Simulation summary

| Compound | Symmetry | Case | Method | Remark | ΔE relative to R3m [meV/atom] |
|---|---|---|---|---|---|
| β-SiC | - | - | DFT-LDA | - | 1.16 |
| 6H-CdI₂ | P3m1 | - | PBE+D3 | - | -1.25 |
| Cd2SeTe | P-4m2 | - | PBE+D3(BJ) | - | -3.67 |
| 4H-ZnS | - | P63mc starting geometry | r2SCAN meta-GGA | doubtful: it includes the strain energy of another functional's geometry | -0.52 |